Computed values

C<sub>2</sub>H<sub>5</sub> adsorbed at Rh(111) with 2.5 nm⁻² of pre-adsorbed Me-amd, 1.57 nm² cell, Me-amd: N,N'-dimethylacetamidinate; rev-vdW-DF2 (remark: this method missed its lab check on clean surfaces); formation energy relative to CH<sub>4</sub>(g) and H<sub>2</sub>(g): 0.99 eV
nitrided SiO2 on the polar faces of 4H-SiC, C atom (bonded to 2 H at 1.08 to 1.10 Å and 2 Si at 1.96 to 1.99 Å; bonded to the added H; 0.7 Å into the amorphous SiO2 from the interface at the Si face (0001) of 4H-SiC) at interstitial H (charge +1; 1.1 Å into the amorphous SiO2 from the interface at the Si face (0001) of 4H-SiC) in a stack; HSE (remark: one small model of the interface); IAO partial charge on C in the ground state: -0.81 e
α-cristobalite SiO<sub>2</sub>(101) with a single-silanol density of 4.9 nm⁻², band of the Si-O stretch of OH bonded to Si (mixed with the motion of the slab's own bonds; the higher in wavenumber of 2 such; 2 modes per cell) at the reacting site after the step O-SiMe3* + SiCl4 → O-SiCl3* + SiMe3Cl (earlier: SiMe3(NMe2) binds at O-H and loses NMe2 as HNMe2), 1.6 nm² supercell; GGA-PBEsol (remark: not checked against measurements; the product may have lower forms); integrated IR absorption intensity per cell, polarised along the surface normal: 4.3 km/mol
clean (111) surface of aluminum, Xe atom (no bond to the surface) of reacted XeF2 (split into Xe (with no bond to the surface) and 2 × F (on Al)), 0.91 nm⁻² coverage; PBEsol ΔSCF on r2SCAN+rVV10 geometries (remark: not checked against measurements; other products may be lower); XPS chemical shift of Xe 3d5/2 vs. Xe bonded to 2 F in XeF<sub>2</sub>(g) (adsorbate-free surface work function added): -5.15 eV
bare Ni(111), O atom (in ClMoO2; bonded to Mo, and to Ni of the surface; one of 2 alike) of the adsorbed product of the step MoO2Cl2 → MoO2Cl* + Cl*, coverage 1.20 per nm²; r2SCAN+rVV10 (remark: the product may have lower forms); bond distance R(O–Mo): 1.76 Å; O–Ni bond length to the surface: 1.97 Å; height along the surface normal, measured from the adsorbate-free slab's topmost heavy atom: 2.1 Å
cubic yttrium sesquioxide, substitutional nitrogen impurity at the oxygen site next to a substitutional silicon impurity at the yttrium site (N<sub>O</sub>–Si<sub>Y</sub>), lowest-energy configuration for each charge state; DD-r2SCAN (remark: the supercell may bias an open shell's anisotropy; not checked against measurements); lowest (most negative or least positive) strain derivative of the formation energy among defect orientations, (001) biaxial tension, charge state +1, Fermi level at the valence band maximum: 77 meV/%; largest (most positive) strain derivative of the formation energy among defect orientations, (001) biaxial tension, charge state +1, Fermi level at the valence band maximum: 141 meV/%; strain sensitivity of the defect formation energy under [110] uniaxial tensile stress, signed minimum over orientations (q = +1, Fermi level at VBM): 9 meV/%; upper limit over orientations of the formation energy vs. tensile strain slope, uniaxial stress along [110], charge +1, Fermi energy at the valence band edge: 73 meV/%
aqueous-phase Ge–Si bond scission by HF + H<sub>3</sub>O⁺ in the SiGe model cluster GeH<sub>3</sub>-SiH<sub>3</sub>, explicit solvation by 3 extra waters, 1 molar etchant in preassociated form, direct channel, not via an adduct; ωB97M-V/C-PCM//B3LYP-D4 (remark: this method missed its lab check; the change with temperature is unreliable; ωB97M-V's barriers for Ge and SiGe are far above those from measured etch rates); log10 of the Eyring rate constant per bond (s⁻¹) at 80 °C and 1 M preassociated etchant: -19.3
gas-phase ligand exchange Ta((CH3)3CN)(N(CH3)2)3 + BCl3 → Ta((CH3)3CN)(N(CH3)2)2Cl + BCl2N(CH3)2; r2SCAN-D4//ωB97X-D3(BJ) (remark: not checked against measurements); Δ<sub>r</sub>H(298 K): -159.5 kJ/mol
4H-carborundum (space group P6<sub>3</sub>mc, no. 186), substitutional scandium impurity at the silicon site next to a substitutional titanium impurity at the silicon site (Sc<sub>Si</sub>–Ti<sub>Si</sub>), 4H polytype, charge -1, on the Si site with 4 C at 1.88 to 1.89 Å, atom: Sc with 4 C at 2.10 to 2.14 Å, part of the defect; r2SCAN ΔSCF (remark: such values missed their lab check, which had only other elements); Sc 2p core-level shift with respect to Sc_Si in the -1 charge state: 0.06 eV; initial-state contribution to the Sc 2p core-level shift relative to substitutional Sc on the Si site in charge state -1: 0.09 eV; Sc 2p XPS shift due to final-state effects (referenced to scandium substituting for silicon in the -1 charge state): -0.03 eV
Sn in bcc W at the Σ = 3 symmetric tilt boundary, GB plane (111), rotation axis [1-10], W substitutional site, 2.0 Å off the boundary plane, 1 solute/0.70 nm²; r²SCAN (remark: this method missed its lab check); energy of the segregated solute minus that of the solute on a substitutional site in bulk W: -1.12 eV
diamond-cubic germanium, substitutional tantalum (Ta<sub>Ge</sub>), at the measured lattice, charge -1, spin 1, about Td symmetry, nucleus: Ge with 3 Ge at 2.44 Å and 1 Ta at 2.52 Å, 2.52 Å from the atom with the most spin, mean of 4 alike; PBEsol on HSE06 geometries; local spin population from Voronoi analysis: 0.060 electrons
bare zinc-blende ZnS(110), etch step Br2(g) → Br (on 1 S) + Br (on 2 Zn) (Br2 breaking its Br-Br bond), 1.22 nm² cell; r2SCAN+rVV10 (remark: not checked against measurements; a lower path may exist); activation barrier relative to the adsorbed state: 0.43 eV; transition-state energy relative to the separated reactants: -0.44 eV; reverse activation barrier, E<sub>a</sub>,rev: 0.03 eV